clean m-HfO2(-111), surface Hf atom (bonded to 6 O; 1.4 Å below the surface's top heavy atom; one of 9 alike) | r2SCAN+rVV10 | shortest Hf–O bond: 2.05 Å | longest Hf-O bond distance: 2.13 Å